DFT results

Formula; System; Functional; Remark; Highest optical phonon frequency at Γ [cm-1]
hexagonal Na3Sb; biaxially strained by -0.75% in the (0001) plane; GGA-PBEsol; without LO-TO splitting; 205